Crystal, System, Theory, Remark, Ev vs. top-surface vacuum level [eV], "EC − E_vac,top [eV]"
bilayer of α-In2Se3-type Al2Se3 (fourfold side down) in AbBcA BcCaB stacking, "site order: bottom to top, uppercase = anion", optB86b-vdW, "not checked against measurements; rough, as the gap is nearly or fully closed", -6.591, -6.501